Computed values

LaPd2Au (Pmma), (012) surface | DFT (r2SCAN) | surface energy 1.03 J/m²
Cs2Ag2ZrTe4 (C222), neutral missing Ag atom | r2SCAN+rVV10 | change of the net moment by a vacancy 0.00 μB
Hf2Rh3Cd (P-3m1), (11-20) surface | DFT (r2SCAN) | work function 4.38 eV
NiIrGe2 (Pmn21) | DFT (r2SCAN) | density 11.27 g/cm³ | energy above competing phases -21 meV/atom | cohesive energy 5.21 eV/atom | states at Fermi level 0.16 per eV per atom
Zr7MoN8 (Fm-3m) | r2SCAN+rVV10 | density 7.48 g/cm³ | energy above competing phases 52 meV/atom | cohesive energy 7.20 eV/atom | states at Fermi level 0.31 per eV per atom
HgSn3SbAs (P21/m) | r2SCAN+rVV10 | volume 26.4 Å³ per atom
Lu15YO16Se8 (Cm) | r2SCANh | calculated band gap with spin-orbit coupling 2.94 eV | density 9.19 g/cm³ | energy above competing phases 4 meV/atom
CaLaCrTiO6 (Pc) | r2SCAN+U | density 5.40 g/cm³ | energy above competing phases 2 meV/atom
Ba2Zr3Nb4O18 (P21/c) | GW (G0W0 from r2SCAN) | calculated band gap 5.26 eV
La2Rh7 (R-3m) | DFT (r2SCAN) | elongation of the equilibrium shape 1 | flatness of the equilibrium shape 1.07 | share of the equilibrium shape on its main form of face 18 % | mean surface energy of the equilibrium shape 1.706 J/m² | formation energy of a 5 nm particle -0.246 eV per atom | sphericity of the equilibrium shape 0.96
Hg2SnSiP4 (I-4) | hybrid DFT (HSE06) | calculated least direct gap 1.20 eV | calculated band gap with spin-orbit coupling 1.19 eV | density 6.03 g/cm³ | energy above competing phases 7 meV/atom
tetragonal Heusler Rh2FeSn, (112) face | DFT (r2SCAN) | surface energy 1.47 J/m²
La8YCu7O24 (Pm-3m) | r2SCANh | largest atomic moment 0.95 μB | magnetisation 0.05 T
CdInAsTe (R3m), (01-18) surface | DFT (r2SCAN) | surface energy 0.38 J/m²
V6GaSn (Pm-3), (111) face | DFT (r2SCAN) | surface energy 2.20 J/m²
TbCuOS (P4/nmm) | hybrid DFT (HSE06) (remark: 4f levels left out) | calculated least direct gap 2.73 eV | calculated band gap with spin-orbit coupling 2.72 eV